Task: estimate the DFT (PBEsol) result for monoclinic AlCdCuS$_{3}$ (Cm, no. 8) (under biaxial strain of -2% in the (001) plane) (remark: without LO-TO splitting).
Answer: highest-frequency Γ mode without LO–TO splitting 468 cm⁻¹

Task: estimate the PBEsol+SOC result for monoclinic Ba$_{3}$CoO$_{6}$ (C2/m, no. 12) (lattice fixed to that of Ba$_{3}$IrO$_{6}$).
Answer: total magnetic moment per atom 0.30 μB per atom